First-principles data

4-atom Mn cluster on the bare, p(2×2)-reconstructed Si(100) surface with buckled dimers, best structure from the search, no reaction with the substrate by r²SCAN+rVV10 (remark: this method missed its lab check; an atom lies within the surface; may include a change of the surface itself; the intact adatom is only metastable; its magnetic state differs between methods; the flat form isn't level) => energy to detach one atom as an isolated adatom 0.23 eV
cluster of 4 Mg atoms on Al(111), best structure from the search, no reaction with the substrate by DFT (PBEsol) (remark: the same calculation in r2SCAN+rVV10 missed its lab check; the program warned about an electronic state) => energy to detach one atom as an isolated adatom 0.45 eV